[DD-PBE0 on HSE06 geometries] monoclinic HfO2 (space group P21/c), Si on Hf's site next to Sr on Hf's site, charge -1, spin 1/2, about C1 symmetry, nucleus: Sr with 7 O at 2.27 to 2.61 Å, part of the defect, 4.41 Å from the atom with the most spin (remark: this charge is never the stable one; the sign means little, as η is near 1): C_Q(⁸⁷Sr) = -97.0 MHz